Computed values

tetragonal LaMn2In2B (P4/mmm) was studied in r2SCAN meta-GGA, where its mass density equals 6.981 g/cm³, its mean nearest-neighbour distance equals 2.514 Å, its lattice parameter a equals 4.338 Å, its c equals 6.184 Å and its mean distance between the manganese site and the 2 closest atoms equals 2.169 Å.

Within GGA-PBEsol, orthorhombic Zr2Cr2CN3 (Imm2) (opposite spins on successive (001) layers) is found to have a mass density of 6.826 g/cm³ and a mean nearest-neighbour distance of 2.012 Å.

tetragonal V4Mo3Fe (P4/mmm) was studied in r2SCAN meta-GGA (remark: doubtful), where its mass density equals 8.132 g/cm³, its mean nearest-neighbour distance equals 2.621 Å, its lattice parameter a equals 3.042 Å, its c equals 12.08 Å and its mean distance between the iron site and the 8 closest atoms equals 2.591 Å.

hexagonal ScCl3 (P63/m) was studied in GGA-PBEsol, where its mass density equals 2.306 g/cm³, its mean nearest-neighbour distance equals 2.496 Å, its lattice parameter a equals 8.706 Å, its c equals 3.320 Å and its mean distance between the scandium site and the 9 closest atoms equals 2.828 Å. Measurements on ScCl3 (D0_5 type, R-3) find a density of 2.39 g/cm³.

Within r2SCAN meta-GGA, tetragonal VWMoMn (P4/nmm) is found to have a mass density of 11.58 g/cm³ and a mean nearest-neighbour distance of 2.603 Å.

Within GGA-PBEsol, orthorhombic Pd5RhCo10 (C222) is found to have a mass density of 10.53 g/cm³, a mean nearest-neighbour distance of 2.531 Å, a lattice parameter a of 5.144 Å, a b lattice parameter of 14.60 Å, a c of 5.145 Å and a mean distance between the palladium site and the 12 closest atoms of 2.582 Å.

orthorhombic CdGe3Zn2O6 (Cmm2) was studied in r2SCAN+rVV10, where its mass density equals 5.400 g/cm³, its mean nearest-neighbour distance equals 2.018 Å, its lattice parameter a equals 5.263 Å, its b lattice parameter equals 15.75 Å and its mean distance between the germanium site and the 4 closest atoms equals 2.029 Å.

TiNbNi2Cd2 (P-3m1) was studied in r2SCAN meta-GGA, where its mass density equals 8.669 g/cm³, its mean nearest-neighbour distance equals 2.615 Å, its lattice parameter a equals 4.493 Å, its c equals 5.292 Å and its mean distance between the cadmium site and the 11 closest atoms equals 2.779 Å.

Within GGA-PBEsol, TaRuCoAl9 (R3) is found to have a mass density of 5.471 g/cm³, a mean nearest-neighbour distance of 2.596 Å, a lattice parameter a of 4.896 Å, a c of 25.61 Å and a mean distance between the tantalum site and the 12 closest atoms of 2.800 Å.

Within r2SCAN meta-GGA, triclinic Si4CSn2Ge (P1) is found to have a mass density of 4.492 g/cm³, a mean nearest-neighbour distance of 2.182 Å, a lattice parameter a of 7.005 Å, a b lattice parameter of 7.250 Å and a c of 7.793 Å.

monoclinic Pt5S5O3 (Cm) was studied in r2SCAN meta-GGA, where its mass density equals 8.542 g/cm³, its mean nearest-neighbour distance equals 2.181 Å, its lattice parameter a equals 12.44 Å, its b lattice parameter equals 6.612 Å, its c equals 5.811 Å and its angle between the a and c axes of the conventional cell equals 105.6 °.

Within r2SCAN meta-GGA, rhombohedral Rb2Ag6SnGe (R3m) is found to have a mass density of 6.238 g/cm³, a mean nearest-neighbour distance of 2.774 Å, a lattice parameter a of 7.155 Å, a c of 18.18 Å and an average distance from the Ag site to its first coordination shell of 2.745 Å.

Within HSE06+D3, orthorhombic InGaTe3 (Cmc21) is found to have a mass density of 5.831 g/cm³, a mean nearest-neighbour distance of 2.672 Å, a lattice parameter a of 4.229 Å, a b lattice parameter of 21.98 Å, a c of 6.953 Å and an average distance from the Te site to its first coordination shell of 2.799 Å.

Within GGA-PBEsol, Ca3Sc2Cr2As2O5 (I4/mmm) is found to have a mass density of 4.336 g/cm³, a mean nearest-neighbour distance of 2.248 Å, a lattice parameter a of 3.989 Å, a c of 26.18 Å and an average distance from the Ca site to its first coordination shell of 2.727 Å.

tetragonal Ag2Ir5 (I4/mmm) was studied in r2SCAN meta-GGA, where its mass density equals 18.60 g/cm³, its mean nearest-neighbour distance equals 2.690 Å, its lattice parameter a equals 2.736 Å, its c equals 28.08 Å and its average distance from the Ir site to its first coordination shell equals 2.810 Å.

Within r2SCAN+rVV10, trigonal VPtS4 (P-3m1) is found to have a mass density of 5.610 g/cm³, a mean nearest-neighbour distance of 2.383 Å, a lattice parameter a of 3.434 Å, a c of 10.85 Å and a mean distance between the vanadium site and the 6 closest atoms of 2.399 Å.

monoclinic MgSiN2 (Cm) was studied in r2SCAN meta-GGA, where its mass density equals 3.147 g/cm³, its mean nearest-neighbour distance equals 1.796 Å, its lattice parameter a equals 10.12 Å, its b lattice parameter equals 3.016 Å, its c equals 5.618 Å and its angle between the a and c axes of the conventional cell equals 98.35 °. Measurements on MgSiN2 (Pna21) find a density of 3.12 g/cm³ (X-ray density, X-ray powder diffraction).

Ni2Cu4In7Sn (Pm) was studied in r2SCAN meta-GGA, where its mass density equals 7.950 g/cm³, its mean nearest-neighbour distance equals 2.561 Å, its lattice parameter a equals 7.268 Å, its b lattice parameter equals 4.220 Å, its c equals 9.150 Å and its angle between the a and c axes of the conventional cell equals 105.6 °.

Within GGA-PBEsol, hexagonal Ti2RuC (P63/mmc) is found to have a mass density of 7.046 g/cm³, a mean nearest-neighbour distance of 2.237 Å, a lattice parameter a of 2.954 Å, a c of 13.03 Å and a mean distance between the ruthenium site and the 12 closest atoms of 2.805 Å.

Pt3Rh3Al2 (Pmmm) was studied in r2SCAN meta-GGA, where its mass density equals 13.86 g/cm³, its mean nearest-neighbour distance equals 2.699 Å, its lattice parameter a equals 3.797 Å, its b lattice parameter equals 3.842 Å, its c equals 7.782 Å and its mean distance between the rhodium site and the 12 closest atoms equals 2.714 Å.

SrPtAl2 (P21/m) was studied in r2SCAN meta-GGA, where its mass density equals 6.255 g/cm³, its mean nearest-neighbour distance equals 2.688 Å, its lattice parameter a equals 4.232 Å, its b lattice parameter equals 7.313 Å, its c equals 6.149 Å and its angle between the a and c axes of the conventional cell equals 110.1 °.

Within HSE06 hybrid DFT, rhombohedral NaBe2Zn2P3 (R-3m) (ordering with R-3m symmetry, 100% of pairs unlike) is found to have a mass density of 3.277 g/cm³, a mean nearest-neighbour distance of 2.346 Å, a lattice parameter a of 3.824 Å and a c of 63.57 Å.

Pt2Ni (Immm) (spins alternating (001) planes) was studied in r2SCAN meta-GGA, where its mass density equals 17.77 g/cm³ and its mean nearest-neighbour distance equals 2.649 Å.

monoclinic Mo2RhNi8 (C2/m) was studied in r2SCAN meta-GGA, where its mass density equals 9.950 g/cm³, its mean nearest-neighbour distance equals 2.491 Å, its lattice parameter a equals 13.00 Å, its b lattice parameter equals 3.605 Å, its c equals 5.621 Å and its angle between the a and c axes of the conventional cell equals 104.5 °.

Within r2SCAN meta-GGA, SrNbPS2 (P4/mmm) is found to have a mass density of 4.007 g/cm³, a mean nearest-neighbour distance of 2.624 Å, a lattice parameter a of 4.841 Å, a c of 4.874 Å and a mean distance between the sulfur site and the 2 closest atoms of 2.421 Å.

rhombohedral TaTi3V6W2 (R-3m) (ordering with R-3m symmetry, 50% of pairs unlike) was studied in r2SCAN meta-GGA, where its mass density equals 9.006 g/cm³, its mean nearest-neighbour distance equals 2.675 Å, its lattice parameter a equals 5.072 Å and its c equals 49.56 Å.

Within r2SCAN meta-GGA, orthorhombic Ti4N (Cmce) is found to have a mass density of 4.640 g/cm³, a mean nearest-neighbour distance of 2.057 Å, a lattice parameter a of 5.862 Å, a b lattice parameter of 10.41 Å, a c of 4.818 Å and an average distance from the Ti site to its first coordination shell of 2.055 Å.

Within GGA-PBEsol, orthorhombic Pd3Cu3Sn2 (Pmmm) is found to have a mass density of 10.51 g/cm³, a mean nearest-neighbour distance of 2.705 Å, a lattice parameter a of 3.836 Å, a b lattice parameter of 3.965 Å, a c of 7.762 Å and a mean distance between the palladium site and the 12 closest atoms of 2.763 Å.

Within r2SCAN meta-GGA, monoclinic Zr4NiPdGe2Si2 (Cm) is found to have a mass density of 7.172 g/cm³, a mean nearest-neighbour distance of 2.541 Å, a lattice parameter a of 10.19 Å, a b lattice parameter of 3.918 Å, a c of 9.630 Å and an angle between the a and c axes of the conventional cell of 118.3 °.

monoclinic C14H10N4S4 (C2/m) was studied in r2SCAN+D3(BJ), where its mass density equals 1.735 g/cm³, its mean nearest-neighbour distance equals 1.203 Å, its lattice parameter a equals 27.46 Å, its b lattice parameter equals 3.237 Å, its c equals 7.935 Å and its angle between the a and c axes of the conventional cell equals 100.2 °.

Within HSE06 hybrid DFT, rhombohedral Ca2NiPdO6 (R3) is found to have a mass density of 4.801 g/cm³, a mean nearest-neighbour distance of 1.960 Å, a lattice parameter a of 5.225 Å, a c of 14.98 Å and a mean distance between the calcium site and the 6 closest atoms of 2.346 Å.

Co2Ir2CuRu2 (Pm) was studied in r2SCAN meta-GGA, where its mass density equals 14.03 g/cm³, its mean nearest-neighbour distance equals 2.539 Å, its lattice parameter a equals 4.602 Å, its b lattice parameter equals 2.663 Å, its c equals 14.89 Å and its angle between the a and c axes of the conventional cell equals 95.33 °.